DFT results

Compound & Space group & System & Method & Result \\
\hline
tetragonal silver zinc aluminum telluride (AgZn$_2$AlTe$_4$) & No. 82 & temperature: 300 & r2SCAN & maximum directional lattice thermal conductivity at 300 K from the Boltzmann transport equation with r2SCAN 4.44 W m-1 K-1; average lattice thermal conductivity κ$_L$ at 300 K without isotope scattering (Boltzmann transport equation, r2SCAN) 4.37 W m-1 K-1; 4-phonon to total scattering rate ratio for heat-carrying modes (phonon BTE, r2SCAN, 300 K) 20.3 %; Λ at κ$_{cum}$/κ$_L$ = 0.5 (r2SCAN phonon BTE, 300 K) 173.7 nm; κ$_L$ along a at 300 K (BTE, r2SCAN) 4.44 W m-1 K-1; lattice thermal cond. κ$_{latt}$ ∥ b (T = 300 K, r2SCAN, Boltzmann eq.) 4.44 W m-1 K-1 \\
orthorhombic Sr$_2$GeS$_4$ & No. 40 & - & r2SCAN & maximum directional lattice thermal conductivity at 300 K from the Boltzmann transport equation with r2SCAN 0.60 W m-1 K-1 \\
Sr3ThSe7 & Imm2 & - & r2SCAN+rVV10 & maximum directional lattice thermal conductivity at 300 K from the Boltzmann transport equation with r2SCAN 1.39 W m-1 K-1 \\
tetragonal barium indium oxide (Ba$_3$In$_2$O$_6$) & No. 139 & - & r2SCAN & maximum directional lattice thermal conductivity at 300 K from the Boltzmann transport equation with r2SCAN 2.61 W m-1 K-1 \\